La2PdSi3 (C2) by HSEsol => computed bandgap energy 0.00 eV
Pb₂CdSSe₂ (No. 44) by PBE0 => computed bandgap energy 1.49 eV
Ti₂V₂NiZn (No. 119) by hybrid DFT (HSE06) => computed bandgap energy 0.00 eV
In₄SiGe₃O₁₄ (No. 1) by hybrid DFT (HSE06) => computed bandgap energy 3.97 eV
Cs2AuAlH6 (Cm), on the lattice of Cs2AuGaH6 by DD-RSH-CAM => computed bandgap energy 5.77 eV
HfPtS4 (C2/m) by DFT (LDA) => computed bandgap energy 0.55 eV
NiPdSi₄ (No. 123) by HSEsol => computed bandgap energy 0.00 eV
Pb6S2SeTe3 (C2/m) by DFT (PBEsol) => computed bandgap energy 0.41 eV
TiGeO4 (I41/a), on the lattice of HfGeO4 by optB88-vdW => computed bandgap energy 2.21 eV
CuAlSnS4 (I-4), on the lattice of CuAlSnSe4 by DD-RSH-CAM => computed bandgap energy 3.04 eV
Hf2ZrSe2Te4 (P3m1), -0.8% uniaxial strain along [11-20] by HSE06+D3(BJ) => computed bandgap energy 0.00 eV
Rh₅Al₃ (No. 65) by MN12-SX => computed bandgap energy 0.00 eV
TaCoRh (No. 12), -1.5% biaxial strain in the (001) plane, other dimensions held by hybrid DFT (HSE06) => computed bandgap energy 0.00 eV
Y₂NBi (No. 129), +2% biaxial strain in the (110) plane by AM05 => computed bandgap energy 0.00 eV
Nb₂TaTiSi₂ (No. 71) by hybrid DFT (HSE06) => computed bandgap energy 0.00 eV
BaCa₃O₄ (No. 123) by DFT (r2SCAN) => computed bandgap energy 2.33 eV